Simulation summary

| Crystal | Space group | Theory | Result |
|---|---|---|---|
| MoCo$_{2}$ | Fd-3m, no. 227 | MACE-MPA-0 (machine-learned potential) | lowest optical phonon at the zone centre (negative if imaginary) 21.75 cm⁻¹ |
| WMo3Se8 | P-6m2 | r2SCAN+D3(BJ) | lowest optical phonon at the zone centre (negative if imaginary) 16.77 cm⁻¹; mean electronic relative permittivity 12.71; long-wavelength refractive index (mean over directions) 3.565 |